Computed values

When MoO2Cl2 adsorbed on a full inhibitor layer of butanal (bound by butanal → C4H7O* + H*; 3.8 per nm²), less one molecule per cell, on bare TiSi2 (C54) (001) (1.57 nm² cell) is calculated with r2SCAN+rVV10 (remark: the slab has a lower form), the shortest molybdenum–silicon distance, from the molecule to the surface is 2.48 angstrom, the shortest oxygen–titanium distance, from the molecule to the surface is 1.83 angstrom, the Δz of the precursor's Mo from the undisturbed layer's top heavy atom, positive above it is -2.6 angstrom and the net Bader charge of the adsorbed molecule is -1.57 e.